[ωB97M-V//r2SCAN+rVV10] hydroxylated m-HfO2(-111) (2.3 terminal OH/nm², 2.3 bridging OH/nm²), reaction O-H* + HfCp(NMe2)3 → O-Hf(C5H5)(NMe2)2* + HNMe2 (HfCp(NMe2)3 = (cyclopentadienyl)tris(dimethylamido)hafnium), 1.31 nm² of surface per supercell (remark: r2SCAN+rVV10 missed its lab check on barriers; a lower path may exist): Ea from the adsorbed state = 0.38 eV, TS energy relative to separated reactants = -1.26 eV
[optB88-vdW//r2SCAN+rVV10] chlorine-functionalized SiO2(101) in the α-cristobalite phase with 4.9 Cl per nm², reaction MoOCl4 → MoOCl4(Cl)* (in which the surface's Si-Cl bond parts, with what it took from the surface in brackets), 1.63 nm² of surface per supercell (remark: r2SCAN+rVV10 missed its lab check on barriers): Ea from the adsorbed state = 1.35 eV, TS energy relative to separated reactants = 0.75 eV
[RPBE//r2SCAN+rVV10] TiN(111) surface with a full O monolayer at bulk-continuation N sites, one in three O present as O-H, reaction O-H* + CoCp(CO)2 → O-Co(CO)2* + CpH (CoCp(CO)2 = dicarbonyl(cyclopentadienyl)cobalt), 0.93 nm² of surface per supercell (remark: r2SCAN+rVV10 missed its lab check on barriers; a structure isn't fully relaxed; an approximate top, which may be no true saddle; its electronic state is in doubt; the path was followed in a higher electronic state): Ea from the adsorbed state = 1.08 eV, TS energy relative to separated reactants = 1.22 eV
[RPBE//r2SCAN+rVV10] Cu(111) (clean surface), reaction Hf(MeCp)2Me2 → C14H19Hf* + H* (by C-H scission; Hf(MeCp)2Me2 = dimethylbis(methylcyclopentadienyl)hafnium), 1.48 nm² of surface per supercell (remark: r2SCAN+rVV10 missed its lab check on barriers): Ea from the adsorbed state = 1.82 eV, TS energy relative to separated reactants = 2.45 eV